When CoMnB [Pmma] is calculated with DFT-r2SCAN, the magnetic moment is 1.32 μB/atom.